Simulation summary

DFT (PBEsol) gives cubic Zr3Ag (Pm-3n) (cell parameters taken from Zr3Zn) a phonon-limited resistivity at 300 K of 53.9 μΩ cm.

DFT-LDA gives A15 V3Ir (Pm-3n) a density of states within about 0.4 eV of the Fermi level of 0.796 states/eV per atom.

DFT-LDA predicts that tetragonal VAu3 (P4/mmm) (remark: not the ground state; doubtful) has a density of states within about 0.2 eV of the Fermi level of 0.818 states/eV per atom and a mean Fermi velocity of 4.153 10⁵ m/s.

DFT (PBEsol) gives rhombohedral CsK2BiF6 (R3) a computed band gap of 4.89 eV.